Simulation summary

Task: estimate the HISS result for CuGeSbTe (R3m) (+2.4% shear strain between [0001] and [11-20]).
Answer: computed band gap 0.00 eV

Task: estimate the DFT-PBEsol result for CuPt-ordered GaAlAs2 (R3m) (at 0.5 GPa).
Answer: volume per atom 22.7 Å³ per atom

Q: What does DFT-PBEsol give for orthorhombic SrNiAuZn2 (Cmcm)?
A: The lowest optical phonon frequency at Γ (imaginary shown as negative) is 50.84 cm-1.

Task: estimate the DFT-r2SCAN result for monoclinic ScGaN2 (Cm) (-2% uniaxial strain along [010]).
Answer: energy relative to the unstrained structure 3.227 meV atom⁻¹ and tension-positive uniaxial stress -4.201 GPa